Calculated properties

According to DFT (PBEsol), Co3Pd4Ni intermetallic [Pmm2] (ε_[010] = -0.5%, uniaxial) has an electronic density of states near the Fermi level (within about 0.2 eV) of 1.171 states/eV per atom, a near-EF spin polarization of -76.88 %, a highest spin magnetic moment among all atomic sites of 1.990 μ_B, an E(ε) − E(0) of 0.260 meV per atom and a uniaxial tensile stress (negative in compression) of -1.411 GPa.
At the DFT (r2SCAN) level, Y2S2Te [I4/mmm] shows a density ρ of 4.485 g/cc, an average nearest-neighbor distance ⟨dNN⟩ of 2.870 angstrom, a cell length a of 4.475 angstrom, a c of 13.66 angstrom and an average Y-site bond length (4 nearest neighbors) of 2.653 angstrom.
At the DFT-LDA level, manganese copper telluride (MnCu3Te4) [P-43m] shows a softest optical mode frequency at q = 0 (negative if unstable) of 58.87 cm-1.
According to DFT (PBEsol), RhAsS [Pmn2_1] has a median ħω of optical transitions of 3.077 eV.
At the r²SCAN+rVV10 level, Sn6H18F2N2Pd [C2/m] (under 3 GPa pressure) shows an atomic volume of 12.0 A^3/atom.
According to TASK, ZnGa2SnO6 [R3] has an absorption edge at α = 10 μm⁻¹ of 5.090 eV, a reflectance R at λ = 589 nm of 9.267 %, a real part of the complex refractive index at 589 nm of 1.875, an extinction coefficient at 589 nm of 0.000, a real part of the complex refractive index at 193 nm of 2.112 and an extinction coefficient at 193 nm of 0.318.
At the BLYP level, V2Pd3 [I4/mmm] (+3% uniaxial strain along [110], other dimensions held) shows an electronic density of states near the Fermi level (within about 0.2 eV) of 1.079 states/eV per atom.
At the DFT (r2SCAN) level, Sn6TeSe [Pmm2] (biaxially strained by +1.6% in the (010) plane) shows an electronic density of states near the Fermi level (within about 0.4 eV) of 0.358 states/eV per atom, an E(ε) − E(0) of 2.239 meV per atom and an average in-plane normal stress (+ tensile, − compressive) of 1.547 GPa.
According to TPSSh, MnZn3Te4 [R3m] (spins up-up-down) has a highest spin magnetic moment among all atomic sites of 4.324 μ_B.
According to SCAN+rVV10, BaBiSe2F [P4/nmm] has a median ħω of optical transitions of 1.741 eV.
At the DFT-LDA level, VFe3 intermetallic [Pm-3m] (remark: doubtful) shows a net magnetization of 0.96 μ_B/atom.
At the DFT (r2SCAN) level, Zn5Ir6Al [Immm] (+1% uniaxial strain along [100]) shows a maximum first-shell bond length around iridium of 2.620 angstrom and a mean strain normal to the load axis of -0.289 %.
At the DFT-LDA level, sodium cadmium iodide (NaCdI3) [R-3] (biaxially strained by +1% in the (0001) plane) shows a calculated bandgap energy of 2.01 eV.
According to PBEsol+SOC, Na2MnSnTe4 [P-4] has a net magnetization of 0.00 μ_B/atom.
According to DFT (r2SCAN), Ge3Si2C [Cm] (under 3 GPa pressure) has a cell length a of 12.18 angstrom, a cell parameter along the b axis of 3.591 angstrom, a c of 5.180 angstrom, a density ρ of 4.631 g/cc, an average nearest-neighbor distance ⟨dNN⟩ of 2.120 angstrom and a shortest Ge nearest-neighbour distance of 2.002 angstrom.
According to DFT (PBEsol), Cd4OS3 [Pmn2_1] (ε_[100] = -1.5%, uniaxial) has a calculated direct gap Eg,dir of 0.579 eV.